compound  space group  system  functional  remark  total spin magnetic moment of the cell [μB]  largest single-site spin moment (m_max) [μB]
K2MnF4  I4/mmm  neutral F vacancy (6-fold site), 28-atom cell  PBEsol  -  1  4.084
GaIn3Se3S  P3m1  Cd_{Ga}, 1-in-4 replacement  HSE03  doubtful  0.500  0.074
rocksalt MgS  Fm-3m  Sb_{S}, 1-in-27 replacement  r2SCAN  -  1  0.261
Sc5InN6  P2/m  neutral Sc vacancy (site 2 of 3), 24-atom cell  r2SCAN  doubtful: the moment doesn't fit the electron count, so bands are partly filled on this k-mesh  2.822  0.459